First-principles data

When a substitutional zinc impurity neighboring a substitutional germanium impurity in diamond cubic Si (charge -1, spin 1/2, about Cs symmetry, nucleus: Si with 4 Si at 2.36 Å, 3.81 Å from the atom with the most spin, mean of 2 alike) is calculated with HSE06 (remark: sensitive to the k-mesh; the isotropic part lacks core polarization), the eigenvalue of A(²⁹Si) closest to zero is -12.3 MHz, the ²⁹Si A-tensor principal component of second-largest magnitude is -12.9 MHz and the silicon-29 hyperfine interaction along the principal axis of strongest coupling is -27.0 MHz.